Calculated properties

formula, space group, theory, mixing enthalpy with respect to R-3m Sb2Se2Te and R-3m Sb2Se2S [meV/atom]
Sb4Se4TeS, P2/m, HSE06+D3(BJ), 20.45